Computed values

[r2SCAN] KTaO3 (Pm-3m, No. 221), cubic perovskite structure, relaxed shear deformation along [1-10] on (110): bond distance r_Ta–O (bond with the largest elongation, shear strain 0%) = 1.995 Å